Simulation summary

Compound & Symmetry & Method & Result \\
\hline
monoclinic NaSnAsSe3 & P21/m, No. 11 & r2SCAN+rVV10 & E_hull 64 meV/atom; cohesive energy 3.17 eV/atom; mass per unit volume 5.08 g/cm3; SOC-corrected formation energy -0.538 eV/atom \\
tetragonal Ca2Pt3Ga4Ge & P-4m2, No. 115 & r²SCAN & interband imaginary permittivity ε″ at 0.5 eV 87; interband imaginary permittivity ε″ at 0.75 eV 45; interband imaginary permittivity ε″ at 1 eV 34; interband imaginary permittivity ε″ at 1.25 eV 33; interband imaginary permittivity ε″ at 1.5 eV 22; interband imaginary permittivity ε″ at 2 eV 18 \\
CaY2Ge4O12 & Cmme & r²SCAN & O 2p orbital occupancy per atom 5.0; occupied O 2p band centre relative to the VBM -2.24 eV \\
Eu4N2HBr & R-3m & r²SCAN & dip position in the reflection spectrum 720 nm; reflectance at the dip minimum 12 % \\
monoclinic Na2PbHfTe4 & P2/m, No. 10 & r2SCAN+rVV10 shifted to the HSE06 gap & calculated absorption onset energy minus bandgap 0.46 eV; direct absorption onset at α = 10 μm⁻¹ 2.06 eV; α at 589 nm (direct transitions only) 13 per μm; maximum theoretical PV efficiency for a 0.5-micrometer-thick absorber (direct absorption only) 17.1 % \\
monoclinic Na2Co(H2P2O7)2·4H2O & P21/m, No. 11 & r2SCAN+U+rVV10 shifted to the HSE06 gap & index of refraction for 589 nm light polarized perpendicular to the bc-plane 1.51; RI at 589 nm (along c) 1.54; refractive index along the b axis at 589 nm 1.55 \\
K2TiF5 & Pnma & r2SCAN+U & shear elastic modulus 19.7 GPa; modulus of elasticity 50.7 GPa; lateral contraction ratio ν 0.29; mass per unit volume 3.02 g/cm3; bulk modulus (K) 39.3 GPa; Ranganathan–Ostoja-Starzewski anisotropy index 0.53 \\
orthorhombic Ba2PtIrN2 & Pmmm, No. 47 & r²SCAN & Vzz(Ba) -15.5 ×10²¹ V/m²; η of the EFG at Ba 0.01; absolute value of eQV_zz/h at the barium nucleus 88.4 MHz; highest Ba NQR frequency 44.2 MHz \\